Computed values

O6Ti2Zr (space group Cm) / DFT-r2SCAN / electron Frohlich coupling: 3.56 / electron polaron binding: 308 meV / mean longitudinal polar phonon: 82 meV
S2Sr3Te (space group P-3m1) / r2SCAN+rVV10 and r2SCAN / electron Frohlich coupling: 1.61 / electron polaron binding: 50 meV / electron polaron mass: 0.56 m_e / hole Frohlich coupling: 2.26 / hole polaron binding: 71 meV / hole polaron mass: 1.4 m_e
AsLaOZn (space group R-3m) / DFT-r2SCAN / electron Frohlich coupling: 0.690 / electron polaron binding: 29 meV / electron polaron mass: 0.27 m_e / hole Frohlich coupling: 1.00 / hole polaron binding: 42 meV / hole polaron mass: 0.61 m_e
yttrium oxyfluoride (space group P2_1/c) / DFT-r2SCAN / electron Frohlich coupling: 2.41 / electron polaron binding: 165 meV / electron polaron mass: 0.88 m_e / mean longitudinal polar phonon: 66 meV